{"compound": "α-cristobalite SiO2(101) with 4.9 Si-CH3 per nm²", "system": "etch step (*O)3Si(CH3) + HCl(g) → (*O)3SiCl + CH4(g) (HCl replacing CH3), 1.63 nm² cell", "method": "HSE06-D3(BJ)//r2SCAN+rVV10", "remark": "r2SCAN+rVV10 missed its lab check on barriers", "ΔE‡ relative to the adsorbed reactants [eV]": 2.03, "barrier height relative to the separated reactants [eV]": 1.69, "activation energy of the reverse reaction starting from the adsorbed products [eV]": 2.85, "overall activation barrier including desorption (largest uphill energy difference from any state to a later one) [eV]": 2.03}
{"compound": "Si(100)-(2×1) surface with every surface dimer terminated by one H per atom", "system": "etch step H2O2(g) → H2O (near the surface, with no covalent bond to it) + O (on its neighbour Si and a further Si), with the surface's Si-Si parted (the first reaction of H2O2 near the Ge-Si back bond of (*Si)2(*SiH)GeH; Ge in place of the reacting Si atom), 1.18 nm² surface cell", "method": "RPBE//r2SCAN+rVV10", "remark": "r2SCAN+rVV10 missed its lab check on barriers; another bond may react more easily", "intrinsic barrier from the adsorbed state [eV]": 0.86, "TS energy relative to separated reactants [eV]": 1.00, "reverse activation barrier, Ea,rev [eV]": 4.95, "overall activation barrier (maximum energy increase from any state to a subsequent one) [eV]": 1.00}